Task: estimate the DFT-PBEsol result for a single Zr adatom on Ta(110) (remark: the same calculation in r2SCAN+rVV10 missed its lab check on metal adatoms).
Answer: adsorption energy relative to the free atom (negative = bound) -6.405 eV

Task: estimate the DFT-PBEsol result for a single W adatom on Ru(0001) with Ge in a quarter of its top layer (remark: the same calculation in r2SCAN+rVV10 missed its lab check on metal adatoms; the added element's arrangement is assumed).
Answer: adsorption energy relative to the free atom (negative = bound) -7.084 eV

Q: What does r²SCAN+rVV10 give for a single Co adatom on Al(111) with Si in a quarter of its top layer (remark: this method missed its lab check on metal adatoms; the adatom is metastable, as it's lower once it enters or rearranges the surface; it's partly embedded in the top layer; the added element's arrangement is assumed)?
A: The adsorption energy relative to the free atom (negative = bound) is -4.112 eV.

Task: estimate the r²SCAN+rVV10 result for a single Mo adatom on Cu(111) with Co in a quarter of its top layer (remark: this method missed its lab check on metal adatoms; functionals disagree on its spin; the added element's arrangement is assumed).
Answer: adsorption energy relative to the free atom (negative = bound) -2.861 eV